DFT results

Q: What does HSE06 give for monoclinic Cd2Pb4Se3STe2 in Cm, monoclinic (remark: doubtful: it includes the strain energy of another functional's geometry)?
A: The mixing enthalpy with respect to P3m1 Pb2CdSe2Te and P3m1 Pb2CdS2Te is 3.134 meV atom⁻¹.

Q: What does AM05 give for monoclinic CdPb2SeSTe in Cm, monoclinic (remark: doubtful: it includes the strain energy of another functional's geometry)?
A: The mixing enthalpy with respect to P3m1 Pb2CdSe2Te and P3m1 Pb2CdS2Te is 3.692 meV atom⁻¹.